Simulation summary

compound; symmetry; case; functional; remark; result
kesterite-type CZTS; -; neutral zinc monovacancy, 32-atom cell; DFT-r2SCAN; doubtful: the moment doesn't fit the electron count, so bands are partly filled on this k-mesh; "total spin moment ms of the cell 0.601 Bohr magnetons; maximum site-projected spin moment 0.053 Bohr magnetons"
wolframite indium tantalate; P2/c; neutral indium monovacancy, 24-atom cell; DFT-PBE; -; "total spin moment ms of the cell 3 Bohr magnetons; maximum site-projected spin moment 0.674 Bohr magnetons"
InAl3O6; R3; oxygen-site nitrogen (4-fold site), 4.17% N; DFT (LDA); -; "total spin moment ms of the cell 1 Bohr magnetons; maximum site-projected spin moment 0.610 Bohr magnetons"
LaBi2FeO6; R3; Pb substituting for Bi (6-fold site), 1 in 8; r²SCAN+rVV10; -; "total spin moment ms of the cell 19 Bohr magnetons; maximum site-projected spin moment 4.089 Bohr magnetons"
CaPbTi2O6; P4mm; lead-site aluminum, 1 in 4; DFT-PBE; doubtful: the moment doesn't fit the electron count, so bands are partly filled on this k-mesh; "total spin moment ms of the cell 0.785 Bohr magnetons; maximum site-projected spin moment 0.130 Bohr magnetons"
GaAlO3; P1; neutral gallium monovacancy (4-fold site), 30-atom cell; DFT-PBEsol; -; "total spin moment ms of the cell 3 Bohr magnetons; maximum site-projected spin moment 0.608 Bohr magnetons"
2H-molybdenum disulfide; -; sulfur-site bismuth, under +3.6% of biaxial strain in the (0001) plane, 1 in 16; DFT-PBE; doubtful: the moment doesn't fit the electron count, so bands are partly filled on this k-mesh; "total spin moment ms of the cell 0.813 Bohr magnetons; maximum site-projected spin moment 0.166 Bohr magnetons"
BaNiS2; P4/nmm; nickel-site aluminum, 25% Al; DFT-PBEsol; doubtful; "total spin moment ms of the cell 1.077 Bohr magnetons; maximum site-projected spin moment 0.250 Bohr magnetons"
Sr2GaTaO6; I4/m; F substituting for O (4-fold site), 1 in 18; DFT-r2SCAN; -; total spin moment ms of the cell 1 Bohr magnetons
Zn4SnSiO8; F-43m; oxygen-site phosphorus (1-fold site), 1 in 32; DFT-HSE06; -; "total spin moment ms of the cell 1 Bohr magnetons; maximum site-projected spin moment 0.314 Bohr magnetons"
γ-silicon nitride; Fd-3m; silicon-site indium (6-fold site), 1 in 12; PBE+D3; doubtful; "total spin moment ms of the cell 0.455 Bohr magnetons; maximum site-projected spin moment 0.085 Bohr magnetons"
beta-gallium nitride; -; nitrogen-site tin, 1 in 27; DFT-PBEsol; doubtful; "total spin moment ms of the cell 0.317 Bohr magnetons; maximum site-projected spin moment 0.058 Bohr magnetons"
Bi2Sb2SeSTe4; -; antimony-site lead (site 2 of 2) in a sheet, 1 in 4; LAK; doubtful; "total spin moment ms of the cell 0.333 Bohr magnetons; maximum site-projected spin moment 0.049 Bohr magnetons"
La2O3; C2/m; Ba substituting for La, under -4.5% of biaxial strain in the (11-20) plane, 16.7% Ba; WC; doubtful; "total spin moment ms of the cell 0.000 Bohr magnetons; maximum site-projected spin moment 0.000 Bohr magnetons"
Cu2InGaSe4; I-4; copper-site nickel (site 1 of 2), 1 in 8; DFT (LDA); -; "total spin moment ms of the cell 1.071 Bohr magnetons; maximum site-projected spin moment 0.610 Bohr magnetons"
In6P3As2Sb; P-4m2; neutral indium monovacancy (site 3 of 3), 24-atom cell; WC; doubtful; "total spin moment ms of the cell 0.496 Bohr magnetons; maximum site-projected spin moment 0.070 Bohr magnetons"